First-principles data

[r2SCAN meta-GGA] amorphous In-Zn mixed oxide with a molar In-to-Zn ratio of 1:3, Zn atom (bonded to 4 O; 2.91 Å from the defect) at interstitial H (charge -1; as a hydroxyl; nearest metals Zn at 2.3 Å, Zn at 2.5 Å, Zn at 2.7 Å, In at 2.7 Å and In at 2.7 Å) (remark: not checked against measurements; a learned potential made the glass; it may ionize in a larger cell; metals trap two of the electrons, and in HSE06 such forms are almost never as stable as charge +1; without the cell's charged background, about 0.2 eV higher per unit of positive charge; with the core hole its sign may differ): initial-state Zn 1s core-level shift (CLS) from the mean Zn binding energy in the defect-free film = 0.11 eV, initial-state chemical shift of the Zn 1s XPS binding energy from the same atom's defect-free value = -0.30 eV
[DD-PBE0 on HSE06 geometries] HfO2 (hafnium oxide) (Pca21), Ta_{Hf}–C_{O} center, charge 0, spin 1/2, on the O site with 3 Hf at a mean 2.10 Å, about C1 symmetry, nucleus: O with 3 Hf at 2.03 to 2.13 Å, 2.91 Å from the atom with the most spin (remark: this charge is never the stable one; the electron may be partly the host's own): isotropic part of the ¹⁷O hyperfine tensor = -8.62 MHz, ¹⁷O dipolar hyperfine coupling T (A∥ = a_iso + 2T) = -2.78 MHz, nuclear quadrupole coupling constant of ¹⁷O = 1.76 MHz, Voronoi atomic spin population ρ = 0.017 electrons
[rev-vdW-DF2] Al(N(CH3)2)3F/RuAl(110) (Al/Ru termination) (remark: this method missed its lab check): ΔEf (vs. Al(s), CH4(g), NH3(g), HF(g), H2(g)) = 0.76 eV
[LC-ωPBE-D3(BJ)/SMD//B3LYP-D4] the aqueous cleavage of the Si-O bond of Si(OH)3-OH by OH⁻, 1 further explicit water, etchant at 1 mol/L, associative path (remark: this method missed its lab check; with so few waters the separated reactants lie too high, so the etchant seems too reactive): ΔG of the reactant complex vs. separated reactants (25 °C) = -23.3 kJ/mol, ΔG_TS1 referenced to the separate reactants (Si–O bond making and H transfer, T = 25 °C) = 26.9 kJ/mol, G(adduct intermediate) − G(separated reactants) at 25 °C = -10.2 kJ/mol, ΔG_TS2 (Si-O breaking + H transfer, T = 25 °C, relative to the free reactants) = 26.7 kJ/mol, Gibbs free energy of the product complex relative to the separated reactants at 25 °C = -22.2 kJ/mol
[HSE06 hybrid DFT] interstitial nitrogen near the interface between amorphous SiO2 and the underlying amorphous InGaZnO4, 1.8 Å into the amorphous InGaZnO4 from interface 2, bonded to 1 Ga + 2 O at charge +3, bonded to 1 In + 1 O + 1 Si + 1 Zn at charge -1 (remark: one site in one model; includes a wider rearrangement of the stack; its depth differs with its charge; this method missed its lab check): effective correlation energy U_eff at charge state 0 = 1.26 eV
[r2SCAN+rVV10] tetragonal (P42/nmc) Hf0.5Zr0.5O2 with Tm on 12.5% of the cation sites and compensating vacancies on 3.12% of the O sites, stress-free, one quasi-random Hf14Zr14Tm4O62 cell (remark: not checked against measurements): shortest pseudocubic lattice parameter = 5.102 Å, bpc (apc ≤ bpc ≤ cpc) = 5.104 Å, pseudocubic long-axis length = 5.137 Å
[r2SCAN meta-GGA] zinc-blende indium phosphide (F-43m), migration of the hafnium interstitial, path: the lowest for long-range travel, charge +4: diffusion energy barrier = 2.48 eV
[binary-encounter-Bethe (BEB) theory on G0W0 levels//ωB97X-D3(BJ)] gaseous La(NHMe)3, name: tris(methylamido)lanthanum (remark: not checked against measurements): electron-impact ionization rate constant (Maxwellian EEDF, Te = 2 eV) = 1.6e-15 m³/s, electron-impact ionization rate constant (Maxwellian EEDF, Te = 3 eV) = 9.1e-15 m³/s, electron-impact ionization rate constant (Maxwellian EEDF, Te = 5 eV) = 4.5e-14 m³/s, electron-impact ionization rate constant (Maxwellian EEDF, Te = 10 eV) = 2e-13 m³/s
[HSE06 hybrid DFT] wurtzite zinc oxide, B_{i} defect, q = +3 (remark: rough, as an atom is too loosely held to be harmonic): on-site spring constant k_min of boron in the most compliant direction = 17.0 eV/Å², B self-force constant in the principal direction of intermediate stiffness = 43.1 eV/Å², maximum principal value of the onsite force-constant tensor Φii of the boron atom = 50.2 eV/Å²
[r2SCAN+rVV10] single Al adatom on Ta(110) with both in-plane lattice constants reduced by 1.5%: shortest distance to an Ta atom at the most stable adsorption site = 2.63 Å, adsorption height at the most stable site, measured from the clean surface's topmost atom = 1.92 Å, Bader charge at the preferred adsorption site = 0.15 e, magnitude of the adatom's Hirshfeld magnetic moment (spin only) at the lowest-energy site = 0.00 μ_B
[r2SCAN+rVV10//rev-vdW-DF2] the reaction Ti(cyclo[CCHCHCHCH])* → Ti* + cyclo[CCHCHCHCH]* on Si/Ti-terminated C54-TiSi2(131) (axes a < b < c) (remark: the same calculation in rev-vdW-DF2 missed its lab check; DFT didn't follow the whole path): activation barrier relative to the adsorbed reactant = 1.84 eV
[binary-encounter-Bethe (BEB) theory on G0W0 levels//ωB97X-D3(BJ)] gaseous Cr(acac)3, name: tris(acetylacetonato)chromium (remark: not checked against measurements): total electron-impact ionization cross section at 70 eV = 52.7 Å², total electron-impact ionization cross section at 100 eV = 52.2 Å², total electron-impact ionization cross section at 200 eV = 42.6 Å², total electron-impact ionization cross section at 500 eV = 25.7 Å², total electron-impact ionization cross section at 1000 eV = 15.7 Å²
[LAK on r2SCAN geometries] amorphous In-Ga-Zn oxide (In:Ga:Zn = 1:1:2), O atom (bonded to 4 Zn; 2.94 Å from the defect) at an O vacancy (charge +2; the missing O was bonded to 1 Ga and 3 Zn; nearest metals Zn at 2.1 Å, Zn at 2.3 Å, Ga at 2.9 Å, Zn at 2.9 Å and Zn at 3.4 Å) (remark: such values missed their lab check; a learned potential made the glass): ¹⁷O quadrupolar coupling constant C_Q = -1.26 MHz
[LAK + defect scattering theory] Al3Zr (zirconium trialuminide) (Pm-3m), V_{Zr}–O_{i} center (remark: not checked against measurements): residual resistivity per atomic percent in the dilute limit = 18.3 μΩ cm per at.%
[r2SCAN meta-GGA] Os (P63/mmc), in tension along [2-1-10], other stresses relaxed: interatomic distance for the most elongated Os–Os neighbor pair under 0% tensile strain = 2.738 Å, interatomic distance for the most elongated Os–Os neighbor pair under 1% tensile strain = 2.765 Å, interatomic distance for the most elongated Os–Os neighbor pair under 2.5% tensile strain = 2.807 Å, interatomic distance for the most elongated Os–Os neighbor pair under 5% tensile strain = 2.875 Å, interatomic distance for the most elongated Os–Os neighbor pair under 7.5% tensile strain = 2.943 Å, interatomic distance for the most elongated Os–Os neighbor pair under 10% tensile strain = 3.012 Å
[transition-state theory with Eckart tunneling on CCSD(T)//ωB97X-D3(BJ)] gas-phase reaction WOF4 + CH3CH2OH → WO(CH3CH2O)F3 + HF (remark: the same calculation in ωB97M-V missed its lab check on rates; overstated, as the saddle lies below the reactants; its basis overbinds saddles with such heavy atoms, so the barrier is probably too low): log10 of the high-pressure-limit rate constant (cm³ molecule⁻¹ s⁻¹) at 100 °C = -13.5, log10 of the high-pressure-limit rate constant (cm³ molecule⁻¹ s⁻¹) at 200 °C = -13.7, log10 of the high-pressure-limit rate constant (cm³ molecule⁻¹ s⁻¹) at 300 °C = -13.9, log10 of the high-pressure-limit rate constant (cm³ molecule⁻¹ s⁻¹) at 400 °C = -13.9